1. MnPd6Bi [P4/mmm]: r²SCAN (remark: metallic, and in good metals electrons carry most of the heat) bulk over shear modulus 3.35, longitudinal sound speed 4.26 km/s, transverse sound speed 1.97 km/s, mean sound speed 2.22 km/s, Debye temperature 262 K, minimum lattice thermal conductivity 0.72 W/(m K)
2. MgIr2Zn6 [R-3m]: r²SCAN (remark: metallic, and in good metals electrons carry most of the heat) bulk over shear modulus 2.28, longitudinal sound speed 4.70 km/s, transverse sound speed 2.48 km/s, mean sound speed 2.77 km/s, Debye temperature 342 K, minimum lattice thermal conductivity 0.93 W/(m K)
3. ordered Ba0.5Ca0.5O2 [P-1, no. 2]: r²SCAN bulk over shear modulus 2.21, longitudinal sound speed 5.44 km/s, transverse sound speed 2.89 km/s, mean sound speed 3.23 km/s, Debye temperature 389 K, minimum lattice thermal conductivity 1.0 W/(m K)
4. NiBi2YO6 [R3, no. 146]: r²SCAN+U bulk over shear modulus 3.04, longitudinal sound speed 4.72 km/s, transverse sound speed 2.26 km/s, mean sound speed 2.54 km/s, Debye temperature 314 K, minimum lattice thermal conductivity 0.89 W/(m K)